At the PW91 level, Ti3Co3Ge2Si (space group P-62m) (+1% biaxial strain in the (0001) plane) shows a net magnetic moment μ of 0.12 μB/atom.